{"formula": "Mo2Nb", "sg": "#164", "xc": "PET-MAD-S 1.6 (machine-learned potential)", "remark": "without LO-TO splitting", "highest phonon wavenumber at q = 0 (without LO–TO splitting) [cm-1]": 236}
{"formula": "ordered Sc0.5In0.5N", "sg": "#123", "case": "Vac(N)^{×} defect (next to 4 In and 2 Sc), 32-atom cell", "xc": "PBEsol", "average outward breathing displacement of the defect's nearest neighbours [Å]": 0.021, "largest host-atom relaxation distance [Å]": 0.141}
{"formula": "ordered Sb2Se0.5Te2.5", "sg": "#12", "case": "(0 1 0) surface, 8.5 Å film", "xc": "PET-OMAD-S (machine-learned potential)", "specific surface energy [J/m^2]": 0.34}
{"formula": "V2TaNbO8", "sg": "Imm2", "xc": "PBEsol", "E_form [eV/atom]": -2.66}
{"formula": "ordered In0.5Ga0.5N", "case": "(010)-oriented slab, about 12 Å thick (on the ordered crystal's own axes), with Y for the outermost In", "xc": "WC", "electron affinity χ [eV]": 2.23}
{"formula": "tricobalt tetrasulfide", "sg": "#141", "xc": "r2SCAN", "lattice constant a [Å]": 6.540, "c lattice constant [Å]": 9.258}
{"formula": "calcite (calcium carbonate)", "case": "Vac(C)^{×} defect, 40-atom cell", "xc": "r²SCAN+rVV10", "theoretical largest gap near EF [eV]": 3.559, "theoretical HOMO-LUMO gap [eV]": 3.559}
{"formula": "CoPt", "sg": "P2/m", "case": "(001) surface, 12.9 Å film", "xc": "r2SCAN", "magnetic moment per atom [μ_B/atom]": 1.14}
{"formula": "PdPtGeSi", "sg": "#26", "case": "Pt(i)^{×} defect, 32-atom cell", "xc": "PBEsol", "average DOS within approximately ±0.4 eV of the Fermi level [states/eV per atom]": 0.272}
{"formula": "fergusonite YNbO4", "sg": "C2/c", "case": "(010) surface, 5.5 Å film", "xc": "PBEsol", "specific surface energy [J/m^2]": 1.29}
{"formula": "Ga3Al2ScAs6", "sg": "#157", "xc": "PBE", "theoretical E_gap [eV]": 0.67}
{"formula": "ordered Zr0.5Ti0.5Si2", "sg": "#38", "case": "Ni(Si) defect (site 4 of 4), 1 in 20", "xc": "r2SCAN", "average DOS within approximately ±0.4 eV of the Fermi level [states/eV per atom]": 0.275}